First-principles data

crystal & case & theory & remark & change in adsorption energy relative to the clean surface (positive = weaker binding) [eV] \\
\hline
HBr adsorbed on N-precovered Mo(110) with 8.0 N atoms per nm² & 1.12 nm² cell & r2SCAN+rVV10//rev-vdW-DF2 & the same calculation in rev-vdW-DF2 missed its lab check on clean surfaces; it binds differently on the clean surface & 0.22 \\